Computed values

Compound; Symmetry; System; Method; Remark; Phonon thermal conductivity at room temperature with the defect's mass mismatch but unchanged force constants [W/mK]; Phonon thermal conductivity at room temperature with defect-induced force-constant changes but no mass difference [W/mK]
4H-SiC; P6₃mc, hexagonal; vanadium-for-C substitution, 1 × 10²⁰ cm⁻³ neutral defects at C k sites of the 4H polytype, 3 unpaired electrons each, off-site V after relaxation (similar to a vacancy–interstitial pair), isotropic average; PBEsol (partly with r2SCAN force constants) + T-matrix and Boltzmann transport; "the same calculation in r2SCAN missed its lab check; leaves out scattering by the defect's spin or reorientation; from a small supercell, whose images affect the defect strongly"; 245; 183